## monoclinic TiW(001) slab (P2₁/m), 5.1-Å-thick slab
PET-MAD-S 1.6 (machine-learned potential) results
γ_surf: 2.81 J/m²